First-principles data

According to r2SCAN-L, aluminum monoselenide (AlSe) (C2/m) (remark: doubtful: it includes the strain energy of another functional's geometry) has a heat of formation of -0.76 eV/atom.
At the PBEsol+D3 level, hexagonal lithium antimonide (P6_3/mmc) shows a heat of formation of -0.65 eV/atom.
At the SCAN level, CPbSi4 (Imm2) (remark: doubtful: it includes the strain energy of another functional's geometry) shows a heat of formation of 0.49 eV/atom.
At the PET-MAD-S 1.6 (machine-learned potential) level, AgHf2Zr (P4/mmm) shows a heat of formation of -0.01 eV/atom.
According to vdW-DF2, ordered Pt4CuZn0.5Hg0.5 (I4/mmm) has a heat of formation of -0.06 eV/atom.
According to r²SCAN, CoCuNi2 (P2/m) has a heat of formation of 0.06 eV/atom.
According to DFT-LDA, Ni2InSn (Cmcm) (remark: doubtful: it includes the strain energy of another functional's geometry) has a heat of formation of -0.13 eV/atom.
At the GGA-PBEsol level, TaPt (Cmcm) shows a heat of formation of -0.57 eV/atom.